Formula & Symmetry & Case & Theory & Remark & Result \\
\hline
alpha-quartz SiO2 & P3221 & Zr on Si's site next to interstitial Li, in its lowest form at each charge & hybrid DFT (HSE06) & the supercell may bias an open shell's anisotropy; not checked against measurements & strain derivative of the formation energy in charge state 0 under tensile biaxial strain in the (001) plane -253 meV/%; minimum ∂E_form/∂ε over orientations, uniaxial tension along [100] with lateral relaxation, charge state 0 -157 meV/%; dE_f/dε for uniaxial stress ∥ [100] (ε > 0 in tension, q = 0, max. over orientations) -52 meV/% \\
amorphous In-Ga-Zn-O (In:Ga:Zn = 2:3:1) & - & O atom (bonded to 3 Ga and 1 Zn; to 2 Ga and 1 Zn without the defect; 3.70 Å from the defect) at an O vacancy (charge +2; the missing O was bonded to 2 In, 1 Ga and 1 Zn; nearest metals In at 2.0 Å, Zn at 2.0 Å, In at 2.4 Å, Ga at 2.6 Å and Ga at 3.6 Å) & LAK on r2SCAN geometries & such values missed their lab check; a learned potential made the glass & ¹⁷O quadrupolar coupling constant C_Q -3.88 MHz \\
bare α-Al2O3(0001) & - & reaction SiH2(NEt2)2 → SiH2(NEt2)* + NEt2* (dissociative adsorption), cell area 1.37 nm² & rev-vdW-DF2//r2SCAN+rVV10 & not checked against measurements & reactant adsorption energy (negative if bound) -3.15 eV; final-state energy referenced to the separated reactants -1.69 eV; ΔE from the isolated reactants to the product at the lowest-energy site found -1.84 eV \\
amorphous ternary oxide containing indium and zinc in a mole ratio of 1 to 3 & - & O atom (bonded to 3 In and 1 Zn; 2.89 Å from the defect) at an O vacancy with one H 2.5 Å away (charge -1; as H on metal; the missing O was bonded to 1 In and 3 Zn; the metals nearest to the vacant site are Zn at 1.5 Å, Zn at 1.7 Å, In at 2.1 Å, Zn at 2.1 Å and Zn at 3.1 Å) & DFT (r2SCAN) & such values missed their lab check; a learned potential made the glass; it may ionize in a larger cell; metals trap two of the electrons, and in HSE06 such forms are almost never as stable as charge +1 & ¹⁷O quadrupolar coupling constant C_Q -2.72 MHz; quadrupolar asymmetry parameter ηQ 0.50 \\
amorphous In-Ga-Zn-O (In:Ga:Zn = 1:4:1) & - & O atom (bonded to 1 Ga and 2 Zn; 3.26 Å from the defect) at interstitial H (charge -1; as H on metal; nearest metals Ga at 1.7 Å, Zn at 1.8 Å, Ga at 2.8 Å, Ga at 3.0 Å and Ga at 3.1 Å) & DFT (r2SCAN) & not checked against measurements; a learned potential made the glass; usually not the lowest form at this charge; without the cell's charged background, about 0.2 eV higher per unit of positive charge; with the core hole its sign may differ & initial-state O 1s binding energy relative to the average for oxygen in the defect-free film -0.84 eV; initial-state O 1s core-level shift (CLS) from the same atom's binding energy in the pristine structure 0.00 eV \\
interstitial H in a stack of amorphous Al2O3 between Ru(0001) electrodes & - & 3.4 Å from the electrode's outer plane at interface 1, in the amorphous Al2O3, 10.5×10¹³ per cm² & hybrid DFT (HSE06) & one site in one model; run without spin; only one void was searched; not checked against measurements & defect formation energy at the electrode Fermi level, referenced to H2 molecules 0.35 eV \\
In atom at the Σ3 twist boundary on the (110) plane of bcc Mo & - & area per solute atom of 0.84 nm² & DFT (r2SCAN) & this method missed its lab check & minimum segregation energy over all sites, relative to a substitutional site in bulk Mo (negative if bound) -0.13 eV \\
isolated Pd adatom on clean β-Mo2N(001) & - & - & transition-state theory on rev-vdW-DF2 & the same calculation in r2SCAN+rVV10 missed its lab check on barriers & adatom hop rate per path along the second-easiest diffusion direction at 25 °C 7.5e-11 s⁻¹; adatom hop rate per path along the second-easiest diffusion direction at 100 °C 2.6e-06 s⁻¹; adatom hop rate per path along the second-easiest diffusion direction at 250 °C 0.37 s⁻¹; adatom hop rate per path along the second-easiest diffusion direction at 400 °C 270 s⁻¹ \\
HfO2 & Pca21 & C on O's site next to Si on Hf's site, charge +1, spin 1/2, on the O site with 4 Hf at a mean 2.18 Å, about C1 symmetry, nucleus: O with 3 Hf at 2.07 to 2.13 Å, 2.67 Å from the atom with the most spin & hybrid DFT (HSE06) & the electron may be partly the host's own & site-projected net spin of p character (PAW sphere) 0.023 electrons \\
β-Si3N4 & P63/m & Ta interstitial (Ta_i), M_tot = 1 μ_B at q = 0, M_tot = 0 μ_B at q = -1, metastable state at q = -1 & hybrid DFT (HSE06) & one charge is never the lowest (negative U); such values missed their lab check & emission FWHM at 0 K for hole capture in charge state -1 0.50 eV \\
AlAs & - & As monovacancy (VAs), net spin moment: 1 μB for charge +2, 0 μB for charge +1 & HISS & one charge is never the lowest (negative U); such values missed their lab check & vertical photoluminescence energy for electron capture at charge +2 1.23 eV; vertical absorption energy for exciting a valence band electron to the defect at charge +2 1.15 eV \\
amorphous ternary oxide containing indium and gallium in a mole ratio of 1 to 2 & - & O atom (neighbours Ga at 1.86 Å (which has 4 O), Ga at 1.87 Å (3 O), In at 2.27 Å (6 O); 2.2 Å from the defect) at an O vacancy (charge 0; the missing O was bonded to 1 In and 2 Ga; nearest metals Ga at 1.2 Å, In at 2.2 Å, Ga at 2.6 Å, Ga at 2.8 Å and Ga at 3.5 Å) & LAK with a full core hole on r2SCAN geometries & such values missed their lab check; a learned potential made the glass & E_onset(with defect) − E_onset(without defect) for the same atom's O K-edge absorption -0.13 eV; E_centroid(with defect) − E_centroid(without defect) for the same atom's O K-edge absorption -0.53 eV \\
reaction Co(iPr-amd)2* + H* → Co(iPr-amd)* + HiPr-amd* on Co(0001) & - & HiPr-amd: N,N'-diisopropylacetamidine, iPr-amd: N,N'-diisopropylacetamidinate & RPBE//rev-vdW-DF2 & a lower minimum lies just before the saddle; DFT didn't follow the whole path & energy barrier measured from the isolated adsorbed reactants 0.74 eV \\
an O vacancy near the interface of monoclinic ZrO2(001) on amorphous SiO2 & - & 0.5 Å into the monoclinic ZrO2 from interface 2, at a site bonded to 1 Si + 2 Zr & hybrid DFT (HSE06) & one site in one model & net spin magnetic moment in charge state +1 1 μB; minimum Si-Zr distance across the vacancy (q = +1) 3.55 Å; maximum Hirshfeld spin moment on a single atom (Zr), charge state +1 0.35 μB \\
clean Cu(111) & - & band of the symmetric Cu-O stretch of O bonded to three Cu and Ru (2 modes per cell) at the reacting site after the step RuO4 → RuO3* + O*, 0.9 nm² surface cell & r2SCAN+rVV10 & such values missed their lab check in r2SCAN+rVV10; the product may have lower forms & minimum harmonic wavenumber among the band's modes 350 cm-1; harmonic vibrational frequency of the band's highest mode 376 cm-1 \\
amorphous In-Ga-Zn oxide (In:Ga:Zn = 1:2:1) & - & In atom (neighbours O at 2.12, 2.12, 2.15 and 2.23 Å; H at 2.29 Å; nearest metal Ga at 3.10 Å; 2.07 Å from the defect) with the most spin in its sphere at an O vacancy holding one H (charge 0; as H on metal; the missing O was bonded to 2 In and 1 Ga; nearest metals Ga at 2.0 Å, In at 2.1 Å, In at 2.2 Å, In at 3.2 Å and Zn at 3.3 Å) & HSE06 on r2SCAN geometries & a learned potential made the glass; it may ionize in a larger cell; this form is never the stable one in HSE06 & s-orbital spin population in the atom's PAW sphere 0.138 electrons; spin-up minus spin-down p occupancy of the atom's PAW sphere 0.054 electrons; d-projected spin population within the atomic PAW sphere 0.004 electrons \\
Ru(acac)2(CO)2* → Ru(CH3C(O)CHC(CH2)O)(acac)(CO)2* + H* on Ru(10-15)/CH3 (4.1 CH3 per nm²) & - & 1.69 nm² cell, acac: acetylacetonate & rev-vdW-DF2 & - & C–H distance in the transition state, breaking bond 1.44 Å; magnitude of the TS imaginary frequency with the slab atoms held fixed 893 cm-1; Q_ads^TS (Bader, net) -1.51 e; ZPE difference between transition state and initial state -0.17 eV \\
gas-phase proton-transfer reaction SiH3N(CH3)2 + HBr → SiH2BrN(CH3)2 + H2 & - & - & PW6B95-D3(BJ)//ωB97X-D3(BJ) & the same calculation in ωB97M-V missed its lab check on activation energies & Δ‡H at 298 K (singlet PES, referenced to separated reactants) 92.9 kJ/mol \\
polar orthorhombic (Pca21) HfO2 with Lu on 6.25% of the cation sites and compensating vacancies on 1.56% of the O sites & - & (001) film at 0% biaxial strain, one quasi-random Hf30Lu2O63 cell, uniform polarization reversal with the polar and spacer layers swapping roles & HSE06 on r2SCAN+rVV10 geometries & not checked against measurements & energy barrier for polarization reversal 61.9 meV per formula unit \\
BN & F-43m & Rh atom occupying a B lattice site (RhB) & r2SCAN with HSE06 band edges & - & zero-phonon energy for electron capture at a centre of charge +1 3.17 eV; relaxation energy for electron capture in charge state +1 0.43 eV; ⟨ħω⟩ (e⁻ capture, initial q = +1) 130 meV; lower limit of the Huang-Rhys parameter for electron capture at q = +1 3.3; classical NMP barrier (e⁻ capture, initial charge state +1) 4.38 eV; full width at half maximum of the emission band at 300 K for electron capture at charge +1 0.56 eV \\
monoclinic ZrO2 & P21/c & complex formed by a Ga atom occupying a Zr lattice site and a Nb atom occupying a Zr lattice site (GaZr–NbZr), charge state +1, total spin 1/2, approximate point group C1 & PBEsol on HSE06 geometries & a lower, rearranged state exists & total spin population on the Ga atoms -0.01 electrons; total spin population on the Nb atoms 0.00 electrons; total spin population on the O atoms 1.05 electrons; total spin population on the Zr atoms -0.04 electrons \\
wurtzite GaN & P63mc & Sn on Ga's site next to interstitial F, charge 0, Cs symmetry, local vibrational mode: the highest of 6, mostly of atoms other than the defect's F & DFT (r2SCAN) & - & fraction of the mode's kinetic energy on one N atom 2.29 Å from the defect F atom 0.46; fraction of the mode's kinetic energy on one N atom 2.30 Å from the defect F atom 0.36; fraction of the mode's kinetic energy localized on the defect's F atom 0.06; fraction of the mode's kinetic energy on one N atom 2.35 Å from the defect F atom 0.04 \\
GaP & - & complex formed by a N atom occupying a P lattice site and an O atom occupying a P lattice site (NP–OP), charge 0, spin 1/2, about Cs symmetry, nucleus: P with 4 Ga at 2.35 to 2.43 Å, 2.43 Å from the atom with the most spin, mean of 2 alike & PBEsol on HSE06 geometries & - & spin-up minus spin-down electron count in the atom's Voronoi cell 0.066 electrons \\
rutile SnO2 & P42/mnm & As on O's site, charge +3, As relaxed off the site, like an interstitial beside a vacancy, no free-carrier scattering, 1e20 defects/cm³ & r2SCAN + T-matrix and Boltzmann transport & this method missed its lab check on dopants that give free carriers & average mass-only phonon-defect scattering rate at 1.5 THz 0.22 ns⁻¹; average mass-only phonon-defect scattering rate at 2 THz 0.83 ns⁻¹; average mass-only phonon-defect scattering rate at 3 THz 19 ns⁻¹; average mass-only phonon-defect scattering rate at 4 THz 15 ns⁻¹; average mass-only phonon-defect scattering rate at 6 THz 24 ns⁻¹; average mass-only phonon-defect scattering rate at 8 THz 27 ns⁻¹ \\